DFT results

compound & symmetry & case & theory & remark & result \\
\hline
OH-terminated bixbyite Y2O3(111) with a bridging OH density of 3.1 nm⁻² & - & C atom (in C3H9Si; bonded to 3 H and Si; one of 3 alike) of the adsorbed product of the step O-H* + SiMe3(NMe2) → O-SiMe3* + HNMe2, coverage 0.52 per nm² & r2SCAN ΔSCF on r2SCAN+rVV10 geometries & not checked against measurements; the product may have lower forms & initial-state contribution to ΔEB(C 1s), referenced to the C site with one Si and 3 H neighbors in (CH3)3SiN(CH3)2(g) -0.07 eV \\
wurtzite GaN & P63mc & In on Ga's site next to Li on Ga's site, charge -1, spin 1/2, about Cs symmetry, nucleus: In with 4 N at 2.08 to 2.13 Å, part of the defect, 5.05 Å from the atom with the most spin & DFT-HSE06 & the isotropic part lacks core polarization & A_iso(¹¹⁵In) -9.86 MHz; anisotropic ¹¹⁵In hyperfine interaction constant b (A∥ = a + 2b) 3.04 MHz \\
amorphous In-Ga-Zn-O (In:Ga:Zn = 1:2:1) & - & O atom (bonded to 1 Ga and 2 Zn; 2.69 Å from the defect) at an O vacancy holding two H (charge 0; as two H on metals; the missing O was bonded to 1 In, 1 Ga and 1 Zn; nearest metals Zn at 1.8 Å, Ga at 2.1 Å, In at 2.6 Å, Ga at 3.1 Å and Ga at 3.2 Å) & HSE06 on r2SCAN geometries & such values missed their lab check; a learned potential made the glass & ¹⁷O quadrupole coupling C_Q (eQV_zz/h) 5.96 MHz \\
amorphous In-Ga-Zn-O (In:Ga:Zn = 2:1:1) & - & O atom (neighbours In at 2.01 Å (which has 4 O), In at 2.11 Å (6 O), In at 2.13 Å (6 O)), defect-free, quenched sample 7, 1 eV broadening, energy scale calibrated to ZnO's measured peak & r2SCAN with half a core hole & not checked against measurements; a learned potential made the glass & O K-edge σ_abs at peak 1 of 3 1.03 Mb; σ_peak (O K-edge, 2nd of 3 peaks) 0.68 Mb; absolute height of the 3rd of 3 oxygen K-edge absorption peaks 0.86 Mb \\
HfH(NH)Cl adsorbed on Hf/N-terminated HfN(100) & - & - & r2SCAN+rVV10//rev-vdW-DF2 & the same calculation in rev-vdW-DF2 missed its lab check & energy of formation from Hf(s), HCl(g), NH3(g) and H2(g) -4.69 eV \\
reaction Ru(cymene)(tmm)* + O* → Ru(cyclo[C(CH(CH3)2)CHCHC(CH2)CHCH])(tmm)* + OH* on Ru(0001) precovered with 7.5 O per nm² & - & 1.59 nm² cell, cymene: p-cymene, tmm: trimethylenemethane & r2SCAN+rVV10//rev-vdW-DF2 & the same calculation in rev-vdW-DF2 missed its lab check on clean surfaces' barriers & activation energy relative to the separately adsorbed reactants 1.47 eV \\
alpha-quartz silicon(IV) oxide & P3221, #154 & C replacing O paired with F replacing O, net spin 0 μB at charge +3 and 1 μB at charge +2 & HISS & one charge is never the lowest (negative U); the pair isn't bound at some charges; an unsure charge correction; such barriers missed their lab check, and real ones can be far lower & classical h⁺ capture barrier (CCD curve crossing, q_initial = +2) 0.00 eV; Marcus hole-capture barrier, q = +2 0.00 eV \\
zincblende gallium monoarsenide & - & Si replacing As paired with an As vacancy defect, charge -1, spin 1/2, about C1 symmetry & PBEsol on HSE06 geometries & this charge is never the stable one & spin population summed over all As atoms 0.36 electrons; spin population summed over all Ga atoms 0.63 electrons; spin population summed over all Si atoms 0.00 electrons \\